{"formula": "neon–manganese neutral-atom pair in isolation", "case": "lowest-lying state found, measured from the free-atom dissociation limit", "xc": "scalar-relativistic Hartree-Fock", "remark": "not checked against measurements", "energy relative to the separated atoms at R = 0.125 Å [eV]": 12104.4, "energy relative to the separated atoms at R = 0.15 Å [eV]": 8759.8, "energy relative to the separated atoms at R = 0.2 Å [eV]": 4984.9, "energy relative to the separated atoms at R = 0.25 Å [eV]": 3108.9, "energy relative to the separated atoms at R = 0.3 Å [eV]": 2090.5, "energy relative to the separated atoms at R = 0.35 Å [eV]": 1473.9}
{"formula": "the reaction Ti(CH3)(NH3)Cl3* → Ti(CH3)Cl3* + NH3* on N/Ti-terminated TiN(100)", "xc": "RPBE//rev-vdW-DF2", "remark": "only an estimate, as no saddle converged", "barrier height from the adsorbed reactant to the transition state [eV]": 0.46}
{"formula": "one added water molecule (whole or as two hydroxyls) in amorphous In-Ga-Zn oxide (In:Ga:Zn = 1:1:2)", "case": "at a site beside a void where it rests at charge 0 as two hydroxyls, with O bonded to Ga at 1.91 Å, In at 2.13 Å, and O bonded to Zn at 1.98 Å, In at 2.21 Å, Fermi level at the conduction band minimum, against water vapour", "xc": "HSE06 (relaxed in HSE06)", "remark": "a learned potential made the glass; not checked against measurements, and a related check on crystals missed; without dispersion; one site in one model; includes a lasting rearrangement of the glass", "E^f (q = 0) [eV]": -1.07}
{"formula": "interstitial O in amorphous Ga-Zn oxide (Ga:Zn = 5:1)", "case": "at a site where it rests at charge 0 as a peroxide ion, with O bonded to Ga at 1.93 Å, Ga at 1.95 Å, and O bonded to Ga at 2.02 Å, Ga at 2.04 Å", "xc": "DD-PBE0", "remark": "a learned potential made the glass; not checked against measurements, and a related check on crystals missed; a single hole may be bound too weakly; one site in one model; includes a lasting rearrangement of the glass", "correlation energy U [eV]": -0.54}